Computed values

| formula | symmetry | system | functional | share of the lattice thermal conductivity that is tunnelling between modes at 600 K by the Boltzmann equation in a learned potential [%] | share of the heat-carrying phonons' scattering that is by four-phonon collisions at 600 K by the Boltzmann equation in a learned potential [%] | free path beyond which half of the heat is carried at 600 K by the Boltzmann equation in a learned potential [nm] | lattice thermal conductivity along a at 600 K by the Boltzmann equation in a learned potential [W/(m K)] | lattice thermal conductivity along b at 600 K by the Boltzmann equation in a learned potential [W/(m K)] | lattice thermal conductivity along c at 600 K by the Boltzmann equation in a learned potential [W/(m K)] |
|---|---|---|---|---|---|---|---|---|---|
| BaMg2V2O8 | I41/acd | temperature: 600 | Boltzmann equation in PET-MAD, on a structure that the potential relaxed and DFT didn't | 43.00 | 6.8 | 8.4 | 1.61 | 1.61 | 2.63 |
| BeCr2O4 | Pnma | temperature: 600 | Boltzmann equation in PET-OMat, on a structure that the potential relaxed and DFT didn't | 3.22 | 3.9 | 41.8 | 15.64 | 19.76 | 18.90 |